Calculated properties

hybrid DFT (HSE06) run on IrNi3Pt6Al2 (P3m1, trigonal) (remark: doubtful: it includes the strain energy of another functional's geometry) finished: formation energy from the elements = -0.3 eV atom⁻¹
hybrid DFT (HSE06) run on SrAg2GeS4 (Pmn2_1, orthorhombic), +1.5% biaxial strain parallel to (100) finished: longest center-to-vertex distance in the S coordination polyhedron = 2.554 Å, out-of-plane strain ε_⊥ for the (100) orientation = -1.560 %
hybrid DFT (HSE06) run on ordered MgS0.25Se0.75 (Amm2, orthorhombic), +1.2% biaxial strain parallel to (001) finished: electron band mass = 0.22 m0
rVV10 run on C14H24N2NiO15P4 (C2/c, monoclinic), external pressure of 2 GPa finished: magnetic moment per atom = 0.0 μB per atom
PET-OMAD-S (machine-learned potential) run on ScSnN2 (P4/mmm, tetragonal) finished: bulk modulus B = 168 GPa
rigid-ion Morse (force field) run on BaZrO3 (I4/mcm), +4.5% shear strain between [110] and [001] (remark: doubtful) finished: energy difference ΔE with respect to the unstrained lattice = 7.758 meV/atom, shear stress = 3.748 GPa
DFT (r2SCAN) run on Ba4Ni (Fdd2, orthorhombic), -1% biaxial strain parallel to (001) finished: longest center-to-vertex distance in the Ni coordination polyhedron = 3.156 Å, out-of-plane strain ε_⊥ for the (001) orientation = 0.984 %
DFT-PBEsol run on Pd5Ag2Cu2Sn3 (Imm2, orthorhombic) finished: electronic DOS in a window of about ±0.4 eV centered on the Fermi energy = 0.385 states/eV per atom